First-principles data

With r2SCAN+rVV10, we obtain for orthorhombic beryllium silicon nitride (Pna2<sub>1</sub>, No. 33) (partner: Ag(111)) a work of adhesion to Ag(111) (r2SCAN+rVV10) of 1.70 J/m2. With r2SCAN+rVV10, we obtain for CuFSSr (P4/nmm, No. 129) (partner: Ag(111), face: (0 0 1)) a work of adhesion to Ag(111) (r2SCAN+rVV10) of 1.45 J/m2, a wetting ratio with the silver (111) surface calculated using r2SCAN with the rVV10 van der Waals correction of 0.62 and a r2SCAN+rVV10 interfacial energy with Ag(111) of 0.93 J/m2. Calculations on dicalcium stannate (Pbam, No. 55) with r2SCAN+rVV10 yield a work of adhesion to Ag(111) (r2SCAN+rVV10) of 0.87 J/m2, a r2SCAN+rVV10 interfacial energy with Ag(111) of 1.88 J/m2 and a wetting ratio with the silver (111) surface calculated using r2SCAN with the rVV10 van der Waals correction of 0.37. With r2SCAN+rVV10, we obtain for BeGeN<sub>2</sub> (Pmc2<sub>1</sub>, No. 26) (partner: Ag(111)) a work of adhesion to Ag(111) (r2SCAN+rVV10) of 0.89 J/m2, a wetting ratio with the silver (111) surface calculated using r2SCAN with the rVV10 van der Waals correction of 0.38 and a r2SCAN+rVV10 interfacial energy with Ag(111) of 1.75 J/m2. Calculations on Al2Si8C9O (P21) (partner: Ag(111), face: (1 0 0)) with r2SCAN+rVV10 yield a work of adhesion to Ag(111) (r2SCAN+rVV10) of 1.71 J/m2, a wetting ratio with the silver (111) surface calculated using r2SCAN with the rVV10 van der Waals correction of 0.73 and a r2SCAN+rVV10 interfacial energy with Ag(111) of 1.89 J/m2. Calculations on magnesium orthogermanate (Fd-3m, No. 227) (partner: Ag(111), face: (3 1 1)) with r2SCAN+rVV10 yield a work of adhesion to Ag(111) (r2SCAN+rVV10) of 1.40 J/m2, a wetting ratio with the silver (111) surface calculated using r2SCAN with the rVV10 van der Waals correction of 0.60 and a r2SCAN+rVV10 interfacial energy with Ag(111) of 1.94 J/m2. With r2SCAN+rVV10, we obtain for corundum-type gallia (partner: Ag(111)) a work of adhesion to Ag(111) (r2SCAN+rVV10) of 1.14 J/m2, a wetting ratio with the silver (111) surface calculated using r2SCAN with the rVV10 van der Waals correction of 0.48 and a r2SCAN+rVV10 interfacial energy with Ag(111) of 1.52 J/m2.